Simulation summary

| Crystal | Symmetry | Case | Method | Remark | Result |
|---|---|---|---|---|---|
| Pt4SnS10 | P-1 | point defect In_Pt (site 2 of 2), site fraction 1/8 | GGA-PBEsol | - | computed max. energy gap near EF 0.666 eV; computed energy gap between occupied and unoccupied states 0.000 eV |
| FeBaS2O8 | P-3 | neutral point defect V_S, supercell size: 36 atoms | HISS | doubtful | computed max. energy gap near EF 1.817 eV; computed energy gap between occupied and unoccupied states 1.057 eV; total magnetic moment per cell 12 Bohr magnetons; highest spin magnetic moment among all atomic sites 3.657 Bohr magnetons |